Calculated properties

monoclinic SnTiHf2O8 (P2) | AM05 (remark: doubtful) | hole mass (harmonic mean over directions): 4.029 m_e